1. Pt7Ni2, (11-20)-oriented slab, about 7 Å thick ({211} on the underlying cubic axes), with Au for the outermost Pt: DFT (r2SCAN) (remark: doubtful) E_vac − E_F 5.11 eV
2. (101)-oriented NiGe4 surface in #125, 7.6 Å film: DFT (LDA) E_vac − E_F 4.61 eV